Simulation summary

| compound | symmetry | case | theory | remark | result |
|---|---|---|---|---|---|
| transfer of one CH3CH(CH2)CH3 ligand from adsorbed Rh(CH3CH(CH2)CH3)F2 onto the Al/Rh-terminated RhAl(110) surface to leave adsorbed RhF2 | - | - | harmonic transition-state theory on r2SCAN+rVV10//rev-vdW-DF2 | the same calculation in rev-vdW-DF2 missed its lab check on barriers; no saddle, as the path falls straight to the products | log10 of the forward rate constant in s⁻¹ (200 °C) 3.7; log10 of the forward rate constant in s⁻¹ (300 °C) 5.2; log10 of the forward rate constant in s⁻¹ (400 °C) 6.3; log10 of the backward rate constant in s⁻¹ (300 °C, per site at unit coverages) 9.0 |
| O2 interstitial in amorphous InGaZnO4 with a low mass density of 5.24 g cm⁻³ | - | void-adjacent site where it sits as triplet O2 in charge state 0, neither O bonded to a metal | HSE06 (relaxed in HSE06) | a learned potential made the glass; not checked against measurements, and a related check on crystals missed; one site in one model | transition level below conduction band (0/-2) 0.39 eV; transition level below conduction band (0/-1) 0.46 eV; transition level below conduction band (-1/-2) 0.31 eV |
| amorphous SiO2 with 4.1 OH per nm² | - | tricarbonyl(1,3-cyclohexadiene)ruthenium adsorbed on a full inhibitor layer of bis(dimethylamino)dimethylsilane (bound by SiMe2(NMe2)2 + H* → SiC4H12N* + C2H7N; 2.1 per nm²), less one molecule per cell,, 1.45 nm² cell | r2SCAN+rVV10 | one patch of a glass that a learned potential made; the reference layer relaxed to a lower form; the slab has a lower form | shortest distance from the molecule's H to an inhibitor's H 2.08 Å; height of the precursor's Ru above the undisturbed layer's top heavy atom 0.6 Å; net Bader charge of the adsorbed molecule 0.00 e |
| gaseous Ag(hfac)(CNMe) | - | CNMe: methyl isocyanide, hfac: hexafluoroacetylacetonato | PBE0-D3(BJ) | - | dipole moment 10.77 D; HOMO energy -6.90 eV; computed HOMO-LUMO gap 5.18 eV; zero-point energy 298.3 kJ/mol; standard entropy at 298 K 604 J/(mol K); harmonic wavenumber of the strongest infrared band 1185 cm-1 |
| amorphous 3:1:2 indium-gallium-zinc oxide | - | In atom (bonded to 6 O; to 5 O without the defect; 2.66 Å from the defect) at interstitial H (charge -1; as a hydroxyl; nearest metals Zn at 2.2 Å, In at 2.4 Å, In at 2.6 Å, In at 2.7 Å and Ga at 3.0 Å) | DFT (r2SCAN) | not checked against measurements; a learned potential made the glass; metals trap two of the electrons, and in HSE06 such forms are almost never as stable as charge +1; without the cell's charged background, about 0.2 eV higher per unit of positive charge; with the core hole its sign may differ | initial-state In 1s binding-energy shift (relative to its element's mean in the defect-free film) -0.23 eV; initial-state In 1s binding-energy shift (relative to the same atom without the defect) -0.38 eV |
| elementary step Ru(CO)3* + * → Ru(CO)2* + CO* on Ru(10-11) | - | - | harmonic transition-state theory on optB88-vdW//rev-vdW-DF2 | the same calculation in rev-vdW-DF2 missed its lab check on barriers; the barrier may be too low, as DFT didn't follow the whole path; an earlier saddle may be higher | log10 of the backward rate constant in s⁻¹ (300 °C, per site at unit coverages) 7.7 |
| 4H-silicon carbide | #186 | interstitial tantalum atom, net magnetization 1 μB (q = +4), 0 μB (q = +3) | DFT (r2SCAN) | the same atoms are lower as another defect; an unsure charge correction; one charge would lose its carrier to a band; such energies were too low in their lab check | vertical emission energy if radiative (electron capture at charge +4) 2.24 eV; vertical photoionization energy (hole release from charge +4) 0.37 eV |
| amorphous Ga-Zn-O with Ga:Zn = 1:1 | - | O atom (neighbours Ga at 1.88 Å (which has 4 O), Ga at 1.91 Å (4 O), Zn at 2.13 Å (4 O), Zn at 2.28 Å (4 O); 2.75 Å from the defect) at interstitial H (charge -1; as H on metal; nearest metals Zn at 1.6 Å, Ga at 2.6 Å, Zn at 2.6 Å, Zn at 3.0 Å and Ga at 3.1 Å) | HSE06 ΔSCF on r2SCAN geometries | not checked against measurements; a learned potential made the glass; usually not the lowest form at this charge; without the cell's charged background, about 0.2 eV higher per unit of positive charge | core-level O 1s binding-energy shift (relative to its element's mean in the defect-free film) -0.15 eV |